Simulation summary

Q: What does RPA+rSE@PBEsol//r2SCAN+rVV10 give for MeNH2 adsorbed on bare α-Al2O3(0001) (adsorbed as the whole molecule, 0.73 per square nanometre)?
A: The binding energy to the surface (negative if bound) is -2.00 eV.